Simulation summary

[r2SCAN] TmCrGe in Cmcm (remark: 4f moments left out): magnetization M = 0.00 Bohr magnetons per atom